DFT results

* monoclinic hafnium oxide, W–vacancy complex (WHf–VO), charge -2, spin 1, on the O site with 3 Hf at a mean 2.08 Å, about C1 symmetry, nucleus: Hf with 6 O at 2.07 to 2.40 Å and 1 W at 2.77 Å, 2.77 Å from the atom with the most spin: HSE06 (remark: hardly checked against measurements for such a metal; the ground state is unsure; the isotropic part lacks core polarization) isotropic hyperfine coupling constant of ¹⁷⁷Hf -12.5 MHz, ¹⁷⁷Hf dipolar HFC A_dip (A∥ = A_iso + 2A_dip) 2.31 MHz